crystal	symmetry	case	functional	remark	surface energy γ [J m⁻²]
Sr2PdAl	R3m	(0001) surface	r2SCAN+rVV10	-	0.36
ScInTe2	R-3m	(10-17) surface	r2SCAN meta-GGA	-	0.26
AgGaSe2	P-4m2	(001) surface	r2SCAN+rVV10	-	0.48
chalcopyrite silver gallium disulfide	-	(110)-oriented surface	r2SCAN+rVV10	-	0.59
hafnium titanium carbide (Hf₂Ti₃C₄)	#12	(201)-oriented surface	r2SCAN meta-GGA	-	2.34
LiPd intermetallic	#187	(11-22)-oriented surface	r2SCAN meta-GGA	-	1.26
copper zinc indium sulfide (CuZn₃InS₅)	#8	(312)-oriented surface	r2SCAN meta-GGA	-	0.54
rhombohedral silver antimony ditelluride	-	(01-15)-oriented surface	r2SCAN+rVV10	perhaps lowered by a distortion	0.41
elpasolite-type (NH₄)₂NaAlF₆	-	(110)-oriented surface	r2SCAN meta-GGA	perhaps lowered by a distortion	0.46
trirutile Cr₂TeO₆	-	(110)-oriented surface	r2SCAN+U	-	1.35
SnGe₇Te₈	#160	(01-15)-oriented surface	r2SCAN+rVV10	-	0.37
Mn₃Fe intermetallic	#47	(001)-oriented surface	r2SCAN meta-GGA	-	1.74